We ran GGA-PBEsol on a (11-20) slab of strontium nickel hydride SrNiH6 (R-3m) (t_film = 4.7 Å) and found that its electron affinity χ is 2.96 eV.
When a (010) slab of strontium hafnium telluride Sr2HfTe4 (Pbam) (t_film = 13.1 Å) is calculated with HSE, the electron affinity χ is 3.43 eV.
We ran HSE06+D3 on a sheet of Pt2S3Se (P2/m) (2 layers) and found that its electron affinity χ is 4.54 eV.
When a (010) slab of silver cadmium indium sulfide AgCdInS3 (Cm) (t_film = 4.1 Å) is calculated with EV93, the electron affinity χ is 3.43 eV.
We ran BLYP on a (110) slab of Na3BrI2 (I4/mmm) (t_film = 12.6 Å) and found that its electron affinity χ is 2.04 eV.
When an isolated sheet of magnesium aluminum selenide Mg2Al2Se5 (P-3m1) (1-layer-thick film) is calculated with rev-vdW-DF2, the electron affinity χ is 3.79 eV.
We ran r²SCAN on a (001) slab of barium phosphide Ba5P4 (Cmce) (t_film = 4.2 Å) and found that its electron affinity χ is 1.35 eV.
When a (100) slab of InAlAsSb (Pmn21) (t_film = 10.8 Å) is calculated with DFT-LDA, the electron affinity χ is 4.16 eV.